First-principles data

[r²SCAN+U] MoO(PO₄) (space group No. 62): ΔHf = -2.2 eV per atom
[DFT-r2SCAN] Zr₂Rh₅Ir (space group No. 55): zirconium 4d density of states at the Fermi energy per eV per zirconium atom = 0.60, rhodium 4d density of states at the Fermi energy per eV per rhodium atom = 0.62, iridium 5d density of states at the Fermi energy per eV per iridium atom = 0.71
[DFT-r2SCAN] Cs2U2W2O13 (space group P-1): average atomic basin volume of cesium from Bader analysis = 37.5 Å³, average atomic basin volume of uranium from Bader analysis = 14.3 Å³, average atomic basin volume of tungsten from Bader analysis = 10.4 Å³, average atomic basin volume of oxygen from Bader analysis = 16.6 Å³
[r²SCAN shifted to the HSE06 gap] Al₃O₃N (space group No. 62): na(589 nm) = 1.82, nb(589 nm) = 1.81, c-axis refractive index at 589 nm = 1.82
[r²SCAN+rVV10] C₁₁H₁₂F₃NO₂ (space group No. 4): 2p orbital population per N atom (occupied states) = 3.7, centroid of the occupied N 2p PDOS (E_VBM = 0) = -5.71 eV, 2p orbital population per F atom (occupied states) = 5.1, centroid of the occupied F 2p PDOS (E_VBM = 0) = -6.14 eV
[r²SCAN+U+rVV10 shifted to the HSE06 gap] MnCl₃ (space group No. 2): static refractive index n(0) = 2.10, high-frequency dielectric constant = 4.42, refractive index at 589 nm = 2.36, birefringence in the long-wavelength limit = 0.487, birefringence at 589 nm = 0.768, photon energy hν at the 1 per micron onset of direct absorption = 2.24 eV
[DFT-r2SCAN] URu₂Zn₂₀ (space group No. 227): density of states at the Fermi level = 0.30 per eV per atom
[DFT-r2SCAN] CaMoB3 (space group P21/m): (ρλ)_max (worst transport axis) = 35.6 ×10⁻¹⁶ Ω m²
[DFT-r2SCAN] AgO (space group No. 88): Pugh's ductility index (B/G) = 3.63, longitudinal sound velocity = 3.84 km s⁻¹, sound velocity vT (shear mode) = 1.72 km s⁻¹, mean acoustic wave velocity = 1.95 km s⁻¹, Debye temperature = 244 K, minimal lattice thermal conductivity (k_min) = 0.72 W/m-K
[DFT-r2SCAN] Y6In2O (space group Fm-3m) (remark: metallic, and in good metals electrons carry most of the heat): Pugh's ductility index (B/G) = 2.03, longitudinal sound velocity = 4.37 km s⁻¹, sound velocity vT (shear mode) = 2.38 km s⁻¹, mean acoustic wave velocity = 2.66 km s⁻¹, Debye temperature = 269 K, minimal lattice thermal conductivity (k_min) = 0.59 W/m-K
[DFT-r2SCAN] CaCoCuGe₂ (space group No. 119): magnetization M = 0.0 μ_B/atom
[r²SCAN+U] V₆O₁₃ (space group No. 12): reflectance (λ = 450 nm) = 22 %, reflectance (λ = 550 nm) = 19 %, reflectance (λ = 633 nm) = 26 %, reflectance (λ = 650 nm) = 26 %